- MgHfZnGa (Pmmm), +2.25% biaxial strain in the (010) plane: HSE06 theoretical electronic band gap 0.00 eV